[PBE0-D3(BJ)//ωB97X-D3(BJ)] the gas-phase dissociative electron attachment e⁻ + Rh(chd) → Rh⁻ + chd, chd: 1,3-cyclohexadiene (remark: not checked against measurements; an atom's spin-orbit lowering may be too small): thermodynamic energy threshold E_thr at 0 K = 1.04 eV
[ωB97M-V//ωB97X-D3(BJ)] formation of the C2H4⁺/SiCl2⁻ ion pair in electron collisions with free SiCl2(C2H4) molecules (remark: not checked against measurements): thermodynamic energy threshold E_thr at 0 K = 10.05 eV
[PBE0-D3(BJ)//ωB97X-D3(BJ)] gas-phase dissociative ionization e⁻ + SnCl3(OEt) → SnCl3⁺ + OEt + 2 e⁻ (remark: not checked against measurements; a structure keeps a stray imaginary mode): thermodynamic energy threshold E_thr at 0 K = 11.53 eV
[PBE0-D3(BJ)//ωB97X-D3(BJ)] gas-phase dissociative ionization e⁻ + AlMe2(tBu) → AlMe2 + tBu⁺ + 2 e⁻ (remark: not checked against measurements): thermodynamic energy threshold E_thr at 0 K = 9.47 eV
[B2GP-PLYP-D3(BJ)//ωB97X-D3(BJ)] gas-phase dissociative ionization e⁻ + SnF(dmamp) → Sn(dmamp) + F⁺ + 2 e⁻, dmamp: 1-dimethylamino-2-methyl-2-propoxo (remark: not checked against measurements): thermodynamic energy threshold E_thr at 0 K = 22.84 eV
[B2GP-PLYP-D3(BJ)//ωB97X-D3(BJ)] gas-phase dissociative electron attachment e⁻ + Zr(NEt2)2 → Zr(NEt2)⁻ + NEt2 (remark: not checked against measurements; a ground state's spin is unsure; spin-contaminated; an electronic state is unsure): thermodynamic energy threshold E_thr at 0 K = 3.58 eV
[r2SCAN-D4//ωB97X-D3(BJ)] F⁻ production by DEA to gas-phase IrF2(OH) with IrF(OH) as the neutral fragment (remark: not checked against measurements): thermodynamic energy threshold E_thr at 0 K = 0.40 eV
[B2GP-PLYP-D3(BJ)//ωB97X-D3(BJ)] dissociative electron attachment to gas-phase SnH3(NiPr2) forming NiPr2⁻ and SnH3 (remark: not checked against measurements): thermodynamic energy threshold E_thr at 0 K = 1.83 eV
[ωB97M-V//ωB97X-D3(BJ)] S⁻ production by DEA to gas-phase IrS3 with IrS2 as the neutral fragment (remark: not checked against measurements; spin-contaminated): thermodynamic energy threshold E_thr at 0 K = 1.50 eV
[PBE0-D3(BJ)//ωB97X-D3(BJ)] gas-phase dissociative ionization e⁻ + SiH2(tBu) → SiH2 + tBu⁺ + 2 e⁻ (remark: not checked against measurements): thermodynamic energy threshold E_thr at 0 K = 9.17 eV
[PBE0-D3(BJ)//ωB97X-D3(BJ)] gas-phase dissociative ionization e⁻ + SiH3(OMe) → SiH2(OMe)⁺ + H + 2 e⁻ (remark: not checked against measurements): thermodynamic energy threshold E_thr at 0 K = 10.83 eV
[B2GP-PLYP-D3(BJ)//ωB97X-D3(BJ)] Cl⁻ production by DEA to gas-phase ZrFCl3 with ZrFCl2 as the neutral fragment (remark: not checked against measurements): thermodynamic energy threshold E_thr at 0 K = 1.46 eV
[CCSD(T)//ωB97X-D3(BJ)] dissociative electron capture by gaseous CHF2CN to give CF2CN⁻ and atomic hydrogen, parent molecule: difluoroacetonitrile (remark: not checked against measurements): thermodynamic energy threshold E_thr at 0 K = 2.16 eV
[ωB97M-V//ωB97X-D3(BJ)] dissociative electron capture by gaseous TeH(SiH3) to give Te(SiH3)⁻ and atomic hydrogen (remark: not checked against measurements): thermodynamic energy threshold E_thr at 0 K = 0.36 eV
[CCSD(T)//ωB97X-D3(BJ)] gas-phase dissociative ionization e⁻ + GaMe2(OH2) → GaMe(OH2)⁺ + CH3 + 2 e⁻ (remark: not checked against measurements): thermodynamic energy threshold E_thr at 0 K = 8.51 eV
[PBE0-D3(BJ)//ωB97X-D3(BJ)] gas-phase dissociative ionization e⁻ + HfCl3(OEt) → HfCl2(OEt)⁺ + Cl + 2 e⁻ (remark: not checked against measurements): thermodynamic energy threshold E_thr at 0 K = 12.26 eV